Simulation summary

Ag6Mo10O33 in P-1; DFT-HSE06; computed lowest direct bandgap 3.15 eV; computed energy gap including spin-orbit interaction 3.06 eV